DFT results

Cu2 Ga1 In1 Pt4 [I4/mmm, No. 139] | rev-vdW-DF2 | mean density of states in a window of roughly ±0.2 eV centred on E<sub>F</sub> 0.237 states/eV per atom
O2 S1 [Aea2, No. 41], +2% uniaxial strain along [010], other dimensions held | r2SCAN+D3(BJ) | calculated bandgap 2.9 eV